Ag at the coincidence interface of Cu(111) with bcc Ta(110) (substituting for Cu 3.1 Å from the interface plane, one solute atom per 0.78 nm², matched at 14:10 surface cells, rotated by 10.2°, Ta strained by 3.1% and -2.7%) was studied in r2SCAN (remark: not checked against measurements; an idealized interface, with no sites tried inside the Ta), where its solute binding energy relative to a substitutional site in bulk Cu, negative if bound equals -0.17 eV.
Sn at the Cu(111)/TaN(0001) coincidence interface with N-terminated WC-type TaN (one solute atom per 0.66 nm², with TaN strained -0.6% and -0.6% to fit a 4:3 surface-cell match at 30° rotation) was studied in r2SCAN (remark: not checked against measurements; an idealized interface, with no sites tried inside the TaN), where its solute binding energy at the most stable site relative to a substitutional site in bulk Cu, negative if bound equals 0.07 eV.
Within r2SCAN, Sb impurity at the Σ5 (310)[001] symmetric tilt grain boundary in face-centered cubic Cu (solute replacing Cu at 2.7 Å from the GB plane, coverage of 1 atom per 0.81 nm²) (remark: this method missed its lab check) is found to have a solute binding energy relative to a substitutional site in bulk Cu, negative if bound of -0.22 eV.
Ta at the coincidence interface of Cu(111) with Si-terminated 3C-SiC(111) (one solute atom per 0.72 nm², matched at 13:9 surface cells, rotated by 13.9°, SiC strained by -1.4% and -1.4%) was studied in r2SCAN (remark: not checked against measurements; an idealized interface, with no sites tried inside the SiC), where its solute binding energy at the most stable site relative to a substitutional site in bulk Cu, negative if bound equals -1.07 eV.
Si segregated to the coincidence interface between Cu(111) and Ru(0001) (substituting on the most open Cu site, one solute atom per 0.72 nm², matched at 13:12 surface cells, rotated by 16.1°, Ru strained by -2.7% and -2.7%) was studied in r2SCAN (remark: not checked against measurements; an idealized interface, with no sites tried inside the Ru), where its solute binding energy relative to a substitutional site in bulk Cu, negative if bound equals -0.39 eV.
Within r2SCAN, Au segregant at the N-terminated Cu(111)/TiN(111) coincidence interface (substituting for Cu 0.8 Å from the interface plane, one solute atom per 0.66 nm², matched at 4:3 surface cells, rotated by 30°, TiN strained by -2.4% and -2.4%) (remark: not checked against measurements; an idealized interface, with no sites tried inside the TiN) is found to have a solute binding energy relative to a substitutional site in bulk Cu, negative if bound of 0.78 eV.